DFT results

Within WC, Ag2S3 in Fdd2 is found to have a computed smallest direct gap of 0.860 eV.
A free-standing 2D crystal of bismuth selenoiodide (BiSeI) in P2_1/m, monoclinic (1 layer) was studied in DFT-LDA, where its electron effective mass equals 0.22 m_e.
A vanadium-for-tantalum substitution in Mo3W2Ta in P4/mmm, tetragonal (1 in 4) was studied in r²SCAN-L (remark: doubtful: it includes the strain energy of another functional's geometry), where its substitution energy equals 0.29 eV.
A neutral sulfur vacancy (V(S)) (site 2 of 6) in ZnHgCd4S6 in P3m1, trigonal (36-atom cell, from the pure elements) was studied in HSE06 hybrid DFT (remark: doubtful: it includes the strain energy of another functional's geometry), where its formation energy equals 3.21 eV.
GaIn2As2Sb in Pm, monoclinic was studied in HSE06 hybrid DFT, where its computed widest gap near the Fermi level equals 0.310 eV and its computed gap between filled and empty levels equals 0.310 eV.
Within PET-OMAD-S (machine-learned potential), Sc6Sn2Si in P-62m is found to have a volume of 21.7 Å³/atom.
RbKAu2 in Amm2 was studied in DFT (PBEsol), where its computed band gap equals 0.00 eV.
Within r2SCAN meta-GGA, an iron-for-vanadium substitution (Fe(V)) in GaV2C in P6_3/mmc, hexagonal (1 in 16) (remark: doubtful) is found to have a net spin moment of the cell of 2.259 μB.
The (100) surface of Ag2TeI4 in I4/m (16.0 Å film) was studied in r2SCAN meta-GGA, where its surface energy equals 0.20 J/m2.
Within HSE06 hybrid DFT, the (100) surface of calcium hafnium sulfide (CaHfS3) in Pnma, orthorhombic (3.5 Å film) is found to have an electron affinity of 4.30 eV.
Within HSE06 hybrid DFT, the (001) surface of Mg4CuGa in C2/c (4.8 Å film) (remark: doubtful: it includes the strain energy of another functional's geometry) is found to have a surface energy of 0.87 J/m2.
Within DFT (PBEsol), a film, in (10-10) orientation, of Ni5Mn (about 7 Å thick ({11-20} on the underlying hexagonal axes), with Pd for the outermost Ni) is found to have a work function of 4.91 eV.
An iridium-for-indium substitution (Ir(In)) in InNb3 in Pm-3n, cubic (1 in 8) was studied in HSE06 hybrid DFT (remark: doubtful), where its substitution energy equals -1.99 eV.
A neutral oxygen vacancy (Vac(O)) (site 1 of 4) in magnesium pyrovanadate (Mg2V2O7) in C2/c, monoclinic (44-atom cell, from the pure elements) was studied in DFT (PBEsol), where its formation energy equals 5.12 eV.
Within HSE06 hybrid DFT, a film, in (110) orientation, of Ag4NiSc5 (about 9 Å thick (on the ordered crystal's own axes), with Au for the outermost Ag) is found to have a computed band gap of 0.00 eV.
AlMo6Ti2 in C2/m, monoclinic was studied in DFT (PBEsol), where its lowest optical phonon at the zone centre (negative if imaginary) equals 145.4 cm⁻¹.
trinickel boride (Ni3B) in I-4, tetragonal was studied in SevenNet-0 (machine-learned potential), where its bulk modulus equals 228 GPa.
A neutral zirconium vacancy (V(Zr)) (site 2 of 5) in Zr12HfMg3 in P4/mmm, tetragonal (32-atom cell) was studied in r2SCAN meta-GGA, where its mean outward shift of the defect site's first shell of neighbours equals -0.041 Å and its largest shift of a host atom equals 0.145 Å.
Ta3B2 in P4/mbm, tetragonal was studied in r²SCAN+SOC, where its density of states within about 0.4 eV of the Fermi level equals 0.272 states/eV per atom.
Within PET-OMAD-S (machine-learned potential), a neutral hafnium vacancy (V(Hf)) in HfSbTe in C2/m, monoclinic (30-atom cell, from the pure elements) is found to have a formation energy of 2.93 eV.
a CrInO3(100) slab in Pnma, orthorhombic (5.4 Å film) was studied in r²SCAN+rVV10 (remark: not the ground state; doubtful: it includes the strain energy of another functional's geometry), where its surface energy equals 1.94 J/m2.
An indium-for-gold substitution (In(Au)) (8-fold site) in SnZn4Au3Ca2 in C222, orthorhombic (1 in 9) was studied in HSE06 hybrid DFT, where its substitution energy equals 0.50 eV.
Within TM, a magnesium-for-niobium substitution (Mg(Nb)) in cubic Laves phase Co2Nb (1 in 8) (remark: doubtful: it includes the strain energy of another functional's geometry) is found to have a substitution energy of 1.14 eV.
zinc tungstate (ZnWO4) in P2/c, monoclinic was studied in DD-RSH-CAM, where its computed band gap equals 5.37 eV.
The (10-10) surface of Hf3AuCu2Zn3 in P-62m (12.0 Å film) was studied in BEEF-vdW, where its density of states within about 0.2 eV of the Fermi level equals 0.921 states/eV per atom.
A film, in (110) orientation, of IrW (about 8 Å thick) was studied in TASK, where its density of states within about 0.2 eV of the Fermi level equals 0.723 states/eV per atom.
The (101) surface of Ag3Cu in P4/nmm (8.4 Å film) was studied in mTASK, where its work function equals 3.62 eV.
Within HSE06 hybrid DFT, a silver-for-yttrium substitution (Ag(Y)) in AlB2-type yttrium diboride (1 in 8) is found to have a density of states within about 0.4 eV of the Fermi level of 0.162 states/eV per atom.
A lutetium-for-lanthanum substitution (Lu(La)) (7-fold site) in BiLa3O7 in Cmcm, orthorhombic (1 in 12) was studied in r2SCAN meta-GGA, where its substitution energy equals -0.12 eV.
a Sn2AgMgSr(100) slab in I-4m2, tetragonal (13.8 Å film) was studied in r2SCAN meta-GGA, where its work function equals 3.59 eV.
Within PET-OMat-S (machine-learned potential), Ni3Sb in I4/mmm is found to have an elastic constant C44 of 75.64 GPa, a Poisson's ratio (Hill average) of 0.328, a longitudinal speed of sound in a polycrystal of 5.122 km/s, a transverse speed of sound in a polycrystal of 2.592 km/s and an elastic Debye temperature of 369.0 K.
SnSi8C in Cm, monoclinic was studied in HSE06 hybrid DFT, where its formation energy equals 0.22 eV/atom.